When CsRbK2Au2Bi2 (Pm, #6) is calculated with mBEEF, the formation energy referenced to the Pm phases of CsK3Au2Bi2 and CsRb3Au2Bi2 is 5.910 meV per atom.